MgHgSe2 (space group P21/m); r²SCAN+rVV10; energy separation ΔE to the next valence band 0.00 eV
lithium strontium niobium oxide LiSr2Nb3O10 (space group No. 5); r2SCAN meta-GGA; energy separation ΔE to the next valence band 0.00 eV
CsAcTa2O7 (space group P4/mmm); r2SCAN meta-GGA; energy separation ΔE to the next valence band 0.00 eV
francium gold bromide Fr2AuBr7 (space group No. 139); r²SCAN+rVV10; energy separation ΔE to the next valence band 0.00 eV